When the (11-20) surface plane of AsGaInSb in #156 (8.6 Å thin film) is calculated with GGA-PBEsol, the ionization potential is 4.9 eV.